{"compound": "monoclinic Ba2N2Te", "space_group": "C2/m, monoclinic", "method": "MS-PBEl", "formation energy per atom [eV/atom]": -0.96}
{"compound": "cubic Sr6SnSiO2", "space_group": "Fm-3m, cubic", "method": "LDA", "remark": "doubtful: it includes the strain energy of another functional's geometry", "formation energy per atom [eV/atom]": -1.58}
{"compound": "orthorhombic Li2SiS3", "space_group": "Cmc2_1, orthorhombic", "method": "PBEsol", "formation energy per atom [eV/atom]": -1.09}
{"compound": "tetragonal ScAl2N3", "space_group": "I-4m2, tetragonal", "method": "PBEsol", "formation energy per atom [eV/atom]": -1.50}
{"compound": "cubic La2InGe", "space_group": "Fm-3m, cubic", "method": "rMS-RPBEl", "formation energy per atom [eV/atom]": -0.57}
{"compound": "tetragonal YIn4P5", "space_group": "I-4m2, tetragonal", "method": "r2SCAN+D3(BJ)-ATM", "formation energy per atom [eV/atom]": -0.52}
{"compound": "Zn2Ga2Sn2Sb5As", "space_group": "C2", "method": "r²SCAN", "formation energy per atom [eV/atom]": -0.13}
{"compound": "hexagonal ScHfN", "space_group": "P-6m2, hexagonal", "method": "LDA", "formation energy per atom [eV/atom]": -1.53}
{"compound": "rhombohedral Al2Ni3In", "space_group": "R-3m, rhombohedral", "method": "HSE06", "remark": "doubtful: it includes the strain energy of another functional's geometry", "formation energy per atom [eV/atom]": -0.12}
{"compound": "triclinic Si3GeN4O2", "space_group": "P1, triclinic", "method": "r²SCAN", "formation energy per atom [eV/atom]": -1.54}
{"compound": "orthorhombic Hf2ZrTiN4", "space_group": "Pmm2, orthorhombic", "method": "HSE06", "remark": "doubtful: it includes the strain energy of another functional's geometry", "formation energy per atom [eV/atom]": -1.77}
{"compound": "LaPtCu4", "space_group": "P-6m2", "method": "TM", "formation energy per atom [eV/atom]": -0.30}